Calculated properties

## Ta2NbMo3 (P4/mmm), (110) surface, 4.5 Å film
HSE06 results
computed band gap Eg: 0.00 eV

## InI2, (001)-oriented slab, roughly 11 Å in thickness, outermost I sites occupied by Br
r2SCAN results
computed band gap Eg: 2.39 eV

## Co3Pt4Cu (P4/mmm), (110)-oriented surface, 3.8 Å thick layer
HSE06 results
computed band gap Eg: 0.00 eV

## BaRh2In (P6_3/mmc), (10-10)-oriented surface, 12.0 Å thick layer
HSE06 results
computed band gap Eg: 0.00 eV